Relaxed structures from a DFT study of Ga on Al's site near the interface of amorphous Al2O3 on amorphous InGaZnO4

They can include metastable forms and reference structures, such as a clean host or a free molecule. Learned potentials proposed many of the starting structures, and made any amorphous part.

A periodic cell (Al51Ga21In20O158Zn20), relaxed in r2SCAN:
270
Lattice="11 0 0 0 11 0 0 0 25.6374" pbc="T T T"
O 7.696 9.461 0.18
O 0.316 9.932 0.22
Ga 8.591 4.071 0.264
Zn 3.49 0.557 0.655
In 2.813 4.035 0.828
O 5.779 7.369 0.78
Zn 7.311 0.196 0.925
O 5.522 3.03 0.95
In 9.502 9.046 1.038
Ga 5.866 5.527 1.129
In 3.628 7.632 1.121
O 9.155 5.547 1.207
O 1.444 7.821 1.194
In 0.127 6.187 1.267
O 4.043 5.496 1.5
O 9.09 2.844 1.555
Zn 0.033 2.931 1.564
O 3.347 9.865 1.649
O 0.354 0.979 1.701
O 2.975 2.144 1.719
Zn 1.458 9.748 1.856
O 1.019 4.442 2.274
O 5.876 0.255 2.376
O 8.765 10.671 2.4
Ga 5.78 2.11 2.479
O 9.658 7.68 2.639
O 6.516 5.574 2.902
Ga 10.343 0.359 3.08
Zn 8.559 5.948 3.065
O 4.341 7.752 3.145
Ga 2.861 2.037 3.532
Zn 8.849 2.975 3.461
O 0.406 9.819 3.532
In 4.309 9.918 3.532
O 7.161 2.149 3.717
O 1.037 6.742 3.706
O 4.623 2.732 3.837
Zn 5.003 4.755 3.941
Ga 10.777 8.07 4.039
Ga 1.331 4.898 4.057
In 7.382 10.978 4.151
O 2.968 0.388 4.261
O 9.422 4.582 4.309
Zn 2.882 7.142 4.273
In 6.071 7.373 4.352
O 10.069 1.524 4.469
O 1.675 3.025 4.476
O 3.216 5.221 4.583
O 6.042 9.439 4.557
O 7.971 6.923 5.028
O 2.936 8.842 5.149
Zn 1.617 10.231 5.072
Ga 5.726 2.483 5.469
O 6.189 4.283 5.508
O 8.795 10.086 5.455
Zn 0.114 2.985 5.695
O 10.694 8.175 5.841
O 6.649 0.987 5.936
O 0.862 4.949 5.953
In 8.3 5.001 5.993
O 5.069 6.852 6.146
In 2.801 4.065 6.41
In 9.765 0.582 6.486
O 4.164 2.359 6.568
In 8.691 8.277 6.631
O 0.818 10.788 6.748
Zn 0.29 6.561 6.807
O 9.714 2.661 7.034
In 3.872 8.312 6.951
Zn 2.751 0.963 7.098
O 1.5 2.551 7.215
O 4.16 10.422 7.303
Zn 5.659 5.415 7.377
O 9.402 6.323 7.416
O 1.749 7.701 7.638
In 6.352 10.855 7.645
O 7.422 4.441 7.803
O 7.038 8.842 7.792
Ga 0.803 9.313 7.894
O 4.016 4.526 8.047
O 8.437 0.425 8.144
In 8.083 2.565 8.527
O 6.074 1.887 8.645
Ga 4.418 2.728 8.562
O 10.11 9.058 8.635
In 0.242 3.071 8.828
O 3.333 1.187 9.108
Zn 8.517 5.531 9.051
O 4.196 8.345 9.051
Ga 3.879 10.24 9.218
O 5.941 6.135 9.264
O 1.954 9.789 9.336
O 10.936 1.131 9.541
Zn 2.253 7.63 9.601
O 9.43 3.827 9.655
In 6.31 8.174 9.659
O 5.702 10.403 9.801
O 1.697 3.925 10.015
In 9.351 10.94 10.01
Zn 1.644 0.54 10.1
O 8.315 7.089 10.236
Ga 9.986 7.916 10.157
Ga 4.697 5.297 10.318
O 4.542 3.43 10.386
O 0.489 6.938 10.388
Zn 6.107 1.266 10.556
O 8.056 1.522 10.581
O 3.209 6.414 10.75
Ga 2.882 3.025 11.196
O 9.751 9.381 11.32
In 1.202 5.339 11.613
O 2.177 1.415 11.686
In 9.185 2.85 11.735
O 3.392 9.359 11.794
O 5.445 5.929 12.002
Zn 7.53 6.288 11.975
Ga 4.237 7.509 11.957
O 5.907 8.487 11.951
O 5.209 1.217 12.229
O 10.955 3.679 12.257
O 8.115 4.539 12.389
Zn 5.003 10.322 12.386
O 2.834 4.247 12.542
O 10.108 1.05 12.742
Ga 0.929 1.268 13.018
Ga 9.798 8.955 13.129
O 8.311 7.751 13.221
Ga 2.292 9.113 13.288
Zn 4.365 4.9 13.413
O 0.546 8.28 13.406
O 3.261 7.353 13.481
O 0.577 5.62 13.648
Ga 5.927 2.029 13.677
O 7.784 2.177 13.746
Ga 6.7 8.437 13.77
O 1.54 10.751 13.869
O 5.871 3.833 14.005
Al 7.744 4.06 14.047
Al 0.055 3.997 14.052
O 6.251 10.191 14.053
O 0.976 2.507 14.326
O 9.486 9.925 14.637
Al 0.645 6.999 14.65
In 9.304 1.054 14.775
O 9.429 3.806 14.834
O 7.463 5.585 15.023
O 3.144 9.246 15.063
O 5.735 7.608 15.211
O 4.131 5.7 15.319
Al 3.661 7.517 15.296
O 5.31 1.446 15.363
O 10.219 7.24 15.636
Al 1.968 10.444 15.605
O 1.989 6.79 15.725
Al 6.178 10.926 15.658
O 3.074 3.404 15.806
Al 5.827 5.69 15.819
Al 2.459 5.055 16.047
Al 8.652 6.484 16.031
Al 1.411 2.521 16.064
O 0.666 4.266 16.08
Al 9.834 8.975 16.136
O 7.812 0.314 16.211
O 2.265 1 16.277
O 0.504 9.658 16.325
Al 4.596 2.764 16.395
O 8.175 8.226 16.352
O 10.525 1.866 16.459
Al 9.802 3.57 16.657
O 5.745 4.1 16.759
O 5.541 9.748 16.791
Al 6.51 8.206 16.932
O 8.061 2.806 17.233
O 8.911 5.141 17.187
O 3.965 7.667 17.267
O 6.627 6.379 17.375
Al 7.27 4.324 17.625
O 2.744 10.162 17.67
Al 7.881 1.151 17.765
O 2.516 5.213 17.817
Al 4.198 9.307 17.834
O 4.3 1.959 17.924
O 1.532 2.567 18.027
Al 1.005 9.573 18.028
Al 2.642 1.054 18.108
Al 2.725 6.877 18.289
O 10.144 9.072 18.442
O 10.307 3.498 18.481
O 1.355 7.939 18.523
Al 10.871 1.766 18.596
Al 1.14 4.303 18.577
O 6.472 0.549 18.65
O 9.312 0.786 18.72
O 6.74 8.493 18.713
O 0.86 0.175 18.788
O 0.096 5.731 18.871
Al 9.445 5.016 19.237
Al 7.194 6.776 19.154
Al 10.684 7.422 19.24
O 7.454 4.716 19.346
O 8.932 6.815 19.352
Al 5.108 1.536 19.48
O 4.545 9.337 19.62
Al 9.464 10.27 19.609
O 3.305 0.883 19.841
Al 6.372 9.973 19.788
O 3.445 6.745 19.9
O 1.888 4.234 20.268
O 0.42 1.876 20.394
O 5.946 6.378 20.366
O 7.988 10.176 20.499
O 5.934 2.803 20.555
Al 0.979 0.158 20.665
Al 4.832 7.755 20.718
Al 6.149 4.624 20.841
O 2.103 9.715 20.831
O 5.519 0.363 20.864
Al 3.76 10.497 20.895
O 9.77 4.655 20.964
Al 2.929 5.478 21.008
O 0.126 7.465 20.963
O 10.464 10.294 21.019
Al 1.314 2.966 21.365
O 6.186 8.777 21.433
O 4.347 4.613 21.648
Al 0.039 5.775 21.791
Al 1.678 8.144 21.761
Al 6.532 1.653 21.919
O 3.631 8.077 22.044
O 1.806 6.242 22.146
Al 7.57 9.62 22.125
O 2.743 2.338 22.285
O 8.203 2.275 22.307
O 7.182 4.845 22.362
O 0.991 0.437 22.473
Al 8.901 4.221 22.482
O 0.508 3.963 22.583
O 3.835 10.83 22.72
Al 10.611 10.23 22.828
Al 4.015 3.423 22.922
O 6.839 0.05 22.977
O 9.77 5.975 23.041
O 9.055 9.093 22.974
Al 2.47 0.813 23.232
O 5.516 2.532 23.319
O 0.786 8.846 23.257
Al 4.15 7.729 23.669
Al 5.272 10.638 23.729
Al 6.636 5.714 23.808
O 5.019 6.253 23.844
Al 9.312 7.481 23.755
Al 8.796 1.789 23.932
O 10.04 0.52 24.153
O 9.157 3.565 24.202
O 7.608 7.169 24.194
O 5.37 8.966 24.214
Ga 1.154 3.933 24.255
O 3.115 3.665 24.414
O 2.855 8.036 24.796
O 2.133 0.561 24.906
Al 1.077 8.409 25.006
Al 5.905 2.205 25.061
O 5.081 0.63 25.172
O 7.569 1.642 25.223
O 10.341 7.658 25.21
Al 6.631 8.248 25.205
O 0.512 2.59 25.332
O 6.881 4.78 25.349
Al 0.429 0.771 25.445
O 1.316 5.306 25.427

A periodic cell (Al51Ga21In20O158Zn20), relaxed in HSE06:
270
Lattice="11 0 0 0 11 0 0 0 25.6374" pbc="T T T"
O 7.581 9.466 0.216
O 0.263 9.912 0.229
Ga 8.309 3.757 0.3
In 2.607 3.934 0.515
O 5.703 7.2 0.642
Zn 6.914 0.228 0.651
Zn 3.548 0.537 0.665
In 9.409 9.072 1.047
Ga 5.696 5.315 1.07
O 9.013 5.321 1.077
In 3.581 7.517 1.062
O 1.398 7.726 1.121
O 5.844 3.219 1.17
In 10.977 6.144 1.177
O 3.849 5.396 1.302
O 9.076 2.68 1.611
Zn 10.984 2.882 1.645
O 3.343 9.808 1.585
O 0.391 0.949 1.736
O 3.082 2.193 1.651
Zn 1.463 9.651 1.825
O 0.924 4.466 2.197
O 5.815 0.281 2.32
O 9.662 7.532 2.522
O 8.81 10.554 2.488
Ga 5.812 2.102 2.564
O 6.394 5.568 2.856
Zn 8.451 5.793 2.927
Ga 10.372 0.281 3.096
O 4.301 7.7 3.072
Ga 2.859 2.011 3.449
Zn 8.851 2.854 3.522
O 0.417 9.718 3.497
In 4.278 9.874 3.463
O 1.07 6.71 3.7
O 7.166 2.044 3.816
O 4.612 2.663 3.885
Zn 5.007 4.673 3.978
Ga 1.361 4.866 3.976
Ga 10.753 7.971 3.955
O 2.917 0.339 4.141
In 7.387 10.904 4.135
O 9.303 4.547 4.263
Zn 2.891 7.11 4.263
In 6.022 7.329 4.289
O 1.654 2.998 4.374
O 6.032 9.386 4.411
O 10.117 1.453 4.488
O 3.22 5.176 4.568
O 7.898 6.907 5.015
Zn 1.617 10.17 5.04
O 2.975 8.819 5.13
Ga 5.711 2.404 5.508
O 6.178 4.207 5.527
O 8.755 10.071 5.508
Zn 0.138 2.952 5.68
O 10.631 8.11 5.747
O 6.58 0.876 5.944
O 0.863 4.91 5.889
In 8.248 5.012 5.956
O 5.061 6.839 6.123
In 2.796 4.036 6.379
In 9.774 0.538 6.496
O 4.146 2.325 6.589
In 8.658 8.232 6.577
Zn 0.283 6.541 6.727
O 0.825 10.737 6.729
In 3.875 8.296 6.936
O 9.74 2.598 7.042
Zn 2.751 0.941 7.116
O 1.501 2.537 7.194
O 4.158 10.393 7.298
Zn 5.638 5.398 7.385
O 9.396 6.309 7.372
O 1.734 7.698 7.617
In 6.376 10.822 7.675
O 7.438 4.435 7.786
O 7.063 8.818 7.81
Ga 0.823 9.312 7.925
O 3.994 4.498 8.007
O 8.444 0.423 8.158
In 8.094 2.561 8.514
Ga 4.42 2.722 8.563
O 6.089 1.895 8.659
O 10.138 9.063 8.656
In 0.249 3.022 8.818
Zn 8.561 5.515 9.016
O 4.205 8.329 9.028
O 3.343 1.169 9.116
Ga 3.893 10.223 9.191
O 5.922 6.114 9.277
O 1.982 9.773 9.352
O 10.974 1.098 9.557
O 9.445 3.796 9.638
Zn 2.255 7.598 9.582
In 6.301 8.142 9.645
O 5.707 10.385 9.786
O 1.664 3.909 10.021
In 9.374 10.931 9.995
Zn 1.679 0.517 10.145
O 8.33 7.061 10.228
Ga 9.988 7.912 10.156
O 4.514 3.443 10.376
Ga 4.702 5.301 10.367
O 0.487 6.932 10.404
Zn 6.144 1.24 10.557
O 8.095 1.506 10.593
O 3.222 6.434 10.767
Ga 2.865 3.036 11.193
O 9.745 9.378 11.318
In 1.187 5.333 11.614
O 2.182 1.428 11.719
In 9.195 2.849 11.74
O 3.384 9.368 11.857
O 5.445 5.939 12.028
Zn 7.545 6.276 11.975
Ga 4.227 7.525 11.984
O 5.895 8.491 11.955
O 5.258 1.22 12.239
O 10.945 3.699 12.268
O 8.116 4.521 12.401
Zn 4.993 10.335 12.419
O 2.838 4.272 12.52
O 10.131 1.093 12.796
Ga 0.953 1.277 13.068
Ga 9.793 8.943 13.117
O 8.299 7.759 13.218
Ga 2.288 9.115 13.342
Zn 4.355 4.907 13.437
O 0.543 8.284 13.437
O 3.27 7.361 13.519
Ga 5.938 2.043 13.695
O 0.59 5.621 13.655
O 7.788 2.187 13.783
Ga 6.687 8.44 13.765
O 1.541 10.757 13.922
O 5.875 3.845 14.024
Al 0.061 4.003 14.054
Al 7.757 4.06 14.063
O 6.247 10.188 14.077
O 1.017 2.545 14.344
O 9.489 9.941 14.608
Al 0.648 6.988 14.665
In 9.307 1.07 14.792
O 9.447 3.817 14.846
O 7.477 5.58 15.043
O 3.116 9.236 15.116
O 5.747 7.609 15.221
Al 3.651 7.512 15.331
O 5.319 1.454 15.377
O 4.134 5.704 15.352
O 10.204 7.242 15.624
Al 1.954 10.444 15.661
Al 6.187 10.935 15.675
O 3.082 3.412 15.847
Al 5.836 5.687 15.822
O 1.982 6.781 15.751
Al 1.415 2.534 16.091
O 0.675 4.275 16.117
Al 2.46 5.057 16.093
Al 8.637 6.499 16.067
Al 9.834 8.979 16.07
O 7.825 0.323 16.223
O 2.25 1.006 16.316
Al 4.602 2.763 16.419
O 8.19 8.254 16.37
O 0.474 9.668 16.377
O 10.534 1.879 16.46
Al 9.834 3.58 16.663
O 5.753 4.102 16.776
O 5.536 9.756 16.797
Al 6.511 8.219 16.929
O 8.083 2.813 17.245
O 8.935 5.145 17.2
O 3.967 7.673 17.293
O 6.662 6.392 17.356
Al 7.287 4.324 17.619
O 2.733 10.169 17.7
Al 7.902 1.159 17.776
Al 4.196 9.318 17.847
O 4.299 1.935 17.932
O 2.526 5.225 17.86
Al 2.637 1.06 18.147
O 1.541 2.583 18.062
Al 0.989 9.589 18.085
Al 2.737 6.888 18.331
O 10.326 3.521 18.497
O 6.49 0.542 18.65
Al 10.891 1.797 18.637
Al 1.153 4.314 18.622
O 1.374 7.953 18.564
O 10.191 9.104 18.556
O 6.723 8.493 18.713
O 0.87 0.21 18.831
O 9.329 0.82 18.752
O 0.123 5.754 18.913
Al 7.2 6.783 19.14
Al 9.454 5.059 19.195
O 7.453 4.754 19.324
O 8.94 6.843 19.301
Al 10.691 7.449 19.269
Al 5.12 1.516 19.472
O 4.549 9.359 19.632
Al 9.486 10.312 19.652
Al 6.38 9.971 19.789
O 3.338 0.895 19.89
O 3.473 6.75 19.937
O 1.906 4.239 20.317
O 0.456 1.921 20.44
O 5.956 6.398 20.358
O 5.98 2.813 20.454
O 7.996 10.17 20.497
Al 0.972 0.206 20.715
Al 4.849 7.774 20.736
Al 6.15 4.633 20.789
O 2.062 9.764 20.847
O 5.571 0.362 20.878
O 9.728 4.735 20.927
Al 3.752 10.475 20.941
Al 2.951 5.484 21.041
O 0.086 7.502 20.998
O 10.44 10.387 21.086
Al 1.323 3.005 21.447
O 6.2 8.797 21.452
O 4.373 4.584 21.643
Al 6.594 1.671 21.809
Al 0.036 5.798 21.774
Al 1.654 8.179 21.763
O 3.615 8.249 22.001
O 1.813 6.295 22.117
Al 7.596 9.626 22.127
O 8.258 2.343 22.233
O 7.178 4.855 22.307
Al 8.861 4.197 22.377
O 1.002 0.476 22.527
O 2.686 2.471 22.512
O 0.425 4.011 22.55
O 3.864 10.943 22.748
Al 4.146 3.376 22.918
Al 10.611 10.251 22.87
O 6.996 0.113 22.999
O 9.06 9.089 22.989
O 5.606 2.395 23.124
O 9.794 5.952 23.079
Al 2.466 0.859 23.303
O 0.764 8.862 23.271
O 5.042 6.462 23.611
Al 4.15 7.924 23.627
Al 6.586 5.765 23.715
Al 5.352 10.843 23.715
Al 9.29 7.472 23.757
Al 8.688 1.722 23.855
O 10.002 0.552 24.179
O 9.274 3.542 24.184
O 7.591 7.17 24.184
O 5.369 9.139 24.233
Ga 0.129 3.986 24.319
O 4.071 3.478 24.684
O 2.836 8.059 24.76
O 2.141 0.527 24.958
Al 5.715 2.639 25.021
Al 1.046 8.397 25.006
O 6.703 4.626 25.114
O 5.191 0.809 25.21
O 7.498 1.951 25.172
O 1.097 5.202 25.249
O 10.275 7.663 25.225
Al 6.559 8.223 25.18
O 0.629 2.578 25.39
Al 0.438 0.742 25.501

A periodic cell (Al51Ga21In20O158Zn20, charge -1, net moment 1 μB), relaxed in HSE06:
270
Lattice="11 0 0 0 11 0 0 0 25.6374" pbc="T T T"
O 7.585 9.468 0.199
O 0.274 9.91 0.2
Ga 8.308 3.762 0.292
In 2.599 3.935 0.506
O 5.697 7.192 0.617
Zn 6.936 0.235 0.662
Zn 3.558 0.542 0.672
In 9.415 9.076 1.036
Ga 5.691 5.308 1.062
O 9.005 5.328 1.062
In 3.577 7.518 1.06
O 1.396 7.728 1.11
O 5.833 3.22 1.155
In 10.975 6.144 1.185
O 3.843 5.397 1.281
O 3.077 2.199 1.645
O 9.079 2.683 1.592
Zn 10.987 2.878 1.641
O 3.342 9.806 1.571
O 0.389 0.943 1.717
Zn 1.46 9.656 1.815
O 0.93 4.463 2.182
O 5.804 0.291 2.303
O 8.798 10.572 2.447
O 9.661 7.538 2.509
Ga 5.802 2.111 2.557
O 6.388 5.561 2.837
Zn 8.444 5.804 2.924
Ga 10.362 0.281 3.079
O 4.291 7.697 3.062
Ga 2.849 2.02 3.445
Zn 8.852 2.859 3.51
O 0.408 9.721 3.481
In 4.266 9.873 3.46
O 1.063 6.711 3.676
O 7.164 2.053 3.794
O 4.602 2.67 3.878
Ga 10.747 7.973 3.949
Zn 5.001 4.681 3.976
Ga 1.352 4.869 3.97
O 2.903 0.342 4.122
In 7.375 10.913 4.117
O 9.318 4.552 4.241
Zn 2.882 7.113 4.263
In 6.017 7.329 4.283
O 1.637 3.003 4.362
O 6.029 9.386 4.386
O 10.112 1.462 4.462
O 3.213 5.181 4.562
O 7.904 6.9 4.982
Zn 1.607 10.177 5.036
O 2.97 8.827 5.121
Ga 5.695 2.413 5.505
O 6.176 4.211 5.516
O 8.754 10.073 5.468
Zn 0.131 2.971 5.677
O 10.633 8.12 5.741
O 6.553 0.875 5.92
O 0.862 4.928 5.883
In 8.258 5.006 5.942
O 5.057 6.847 6.12
In 2.79 4.065 6.392
In 9.77 0.546 6.464
In 8.643 8.235 6.546
O 4.13 2.343 6.589
Zn 0.278 6.554 6.735
O 0.829 10.754 6.731
In 3.868 8.306 6.934
O 9.729 2.615 7.023
Zn 2.728 0.955 7.117
O 1.492 2.558 7.194
O 4.144 10.408 7.303
Zn 5.644 5.412 7.377
O 9.389 6.32 7.363
O 1.731 7.71 7.623
In 6.36 10.832 7.663
O 7.427 4.445 7.775
O 7.055 8.831 7.796
Ga 0.823 9.326 7.928
O 4.001 4.516 8.02
O 8.434 0.434 8.125
In 8.085 2.565 8.484
O 6.079 1.894 8.648
Ga 4.415 2.73 8.558
O 10.14 9.078 8.678
In 0.244 3.038 8.818
Zn 8.549 5.528 9.001
O 4.197 8.341 9.034
O 3.325 1.194 9.128
Ga 3.88 10.241 9.194
O 5.934 6.128 9.278
O 1.974 9.793 9.366
O 10.948 1.138 9.62
O 9.424 3.799 9.626
Zn 2.267 7.621 9.585
In 6.306 8.159 9.636
O 5.684 10.398 9.806
O 1.69 3.912 10.009
In 9.361 10.905 9.952
Zn 1.657 0.533 10.164
O 8.343 7.057 10.242
Ga 9.998 7.914 10.17
O 4.537 3.444 10.38
Ga 4.712 5.304 10.355
O 0.51 6.951 10.424
Zn 6.137 1.251 10.553
O 8.087 1.482 10.591
O 3.23 6.437 10.772
Ga 2.881 3.028 11.179
O 9.765 9.382 11.336
In 1.243 5.355 11.596
O 2.188 1.436 11.746
In 9.195 2.842 11.684
O 3.383 9.366 11.877
O 5.455 5.939 12.027
Zn 7.551 6.259 11.965
Ga 4.234 7.527 11.992
O 5.894 8.496 11.98
O 10.943 3.728 12.179
O 5.269 1.225 12.255
O 8.137 4.506 12.415
Zn 5.011 10.337 12.4
O 2.854 4.264 12.514
O 10.153 1.163 12.851
Ga 0.979 1.306 13.111
Ga 9.798 8.919 13.12
O 8.304 7.739 13.231
Zn 4.367 4.907 13.428
Ga 2.287 9.117 13.354
O 3.277 7.35 13.529
O 0.555 8.268 13.459
Ga 5.945 2.043 13.713
O 0.626 5.589 13.683
O 7.791 2.192 13.847
Ga 6.693 8.436 13.768
Al 0.009 3.99 13.924
O 1.536 10.766 13.946
O 5.88 3.847 14.03
Al 7.77 4.053 14.076
O 6.266 10.188 14.086
O 1.028 2.63 14.363
O 9.495 9.923 14.608
Al 0.664 6.968 14.678
In 9.308 1.05 14.81
O 9.488 3.868 14.855
O 7.48 5.568 15.056
O 3.109 9.228 15.125
O 5.752 7.604 15.228
Al 3.661 7.506 15.335
O 5.324 1.446 15.393
O 4.144 5.696 15.36
O 10.215 7.224 15.631
Al 1.953 10.438 15.681
Al 6.199 10.929 15.681
Al 5.842 5.674 15.831
O 1.994 6.766 15.77
O 3.083 3.405 15.87
Al 1.405 2.538 16.123
Al 2.499 5.057 16.128
Al 8.649 6.48 16.07
Al 9.838 8.963 16.069
O 7.836 0.294 16.241
O 2.243 1.007 16.321
O 10.536 1.877 16.435
Al 4.603 2.75 16.434
O 0.713 4.27 16.39
O 8.198 8.233 16.376
O 0.47 9.661 16.39
Al 9.851 3.575 16.68
O 5.754 4.089 16.787
O 5.541 9.752 16.8
Al 6.513 8.209 16.93
O 8.081 2.794 17.233
O 8.928 5.13 17.21
O 3.979 7.678 17.296
O 6.655 6.384 17.364
Al 7.29 4.302 17.624
O 2.731 10.164 17.7
Al 7.91 1.145 17.785
Al 4.202 9.322 17.85
O 4.297 1.917 17.943
O 2.603 5.231 17.89
O 1.538 2.54 18.107
Al 0.986 9.576 18.099
Al 2.634 1.046 18.162
Al 2.759 6.895 18.343
O 10.292 3.486 18.526
Al 1.132 4.324 18.491
O 1.381 7.942 18.566
O 10.191 9.086 18.565
O 6.494 0.532 18.654
Al 10.896 1.791 18.698
O 6.733 8.488 18.713
O 9.335 0.807 18.761
O 0.864 0.189 18.856
O 0.103 5.748 18.859
Al 7.199 6.774 19.14
Al 9.454 5.042 19.2
O 7.45 4.734 19.328
O 8.935 6.828 19.316
Al 10.689 7.428 19.262
Al 5.118 1.496 19.48
O 4.558 9.351 19.631
Al 9.493 10.297 19.66
Al 6.387 9.96 19.793
O 3.342 0.868 19.9
O 3.478 6.766 19.953
O 1.87 4.259 20.276
O 5.98 2.797 20.45
O 5.956 6.387 20.353
O 0.447 1.895 20.48
O 8.002 10.164 20.501
Al 0.975 0.184 20.737
Al 4.858 7.765 20.746
Al 6.145 4.62 20.78
O 2.059 9.741 20.841
O 5.579 0.346 20.883
O 9.736 4.725 20.93
Al 2.941 5.469 21.012
O 0.097 7.472 20.986
Al 3.751 10.444 20.956
O 10.44 10.367 21.098
Al 1.329 3.026 21.417
O 6.213 8.783 21.449
O 4.364 4.566 21.614
Al 6.595 1.66 21.807
Al 0.052 5.781 21.778
Al 1.659 8.162 21.759
O 3.628 8.28 21.999
O 1.834 6.292 22.116
Al 7.599 9.62 22.131
O 8.256 2.336 22.225
O 7.174 4.849 22.297
Al 8.856 4.193 22.372
O 1.014 0.433 22.546
O 2.683 2.464 22.485
O 0.453 4.021 22.548
O 3.869 10.944 22.751
Al 4.141 3.369 22.902
Al 10.613 10.232 22.882
O 6.999 0.107 23
O 9.06 9.079 22.993
O 5.605 2.393 23.113
O 9.798 5.944 23.076
Al 2.473 0.864 23.303
O 0.758 8.831 23.263
O 5.038 6.456 23.567
Al 4.153 7.921 23.623
Al 6.58 5.762 23.703
Al 5.355 10.841 23.721
Al 8.69 1.72 23.849
Al 9.291 7.461 23.757
O 10 0.549 24.17
O 9.275 3.54 24.165
O 7.588 7.164 24.173
O 5.373 9.134 24.226
Ga 0.126 3.994 24.313
O 4.062 3.474 24.667
O 2.838 8.051 24.751
O 2.153 0.545 24.96
Al 5.713 2.639 25.011
Al 1.047 8.383 25.001
O 6.696 4.62 25.095
O 5.196 0.811 25.205
O 7.498 1.954 25.161
O 1.091 5.212 25.241
O 10.272 7.658 25.221
Al 6.564 8.222 25.175
O 0.625 2.581 25.376
Al 0.445 0.743 25.491
